Compound	Space group	Case	Theory	E_vac − E_F [eV]
ordered Hf0.5Ti0.5Te2	P2/m	2D form, number of layers: 1	TASK	4.65